DFT results

* Cr2 Si2 Th1 (space group I4/mmm, #139), spin-restricted: DFT-r2SCAN formation enthalpy -0.3 eV atom⁻¹
* Al1 O4 P1 (space group I-4, #82): DFT-HSE06 computed smallest valence-to-conduction band separation at the same k-point 7.81 eV
* Cu3TaTe4 (space group P-43m): derived from a search for surface states (r2SCAN+rVV10) surface band gap as a percentage of the bulk gap at the semi-local level 95 %
* Al1 C16 Lu7 Nb8 (space group P-1, #2), spin-restricted: DFT-r2SCAN formation enthalpy -0.6 eV atom⁻¹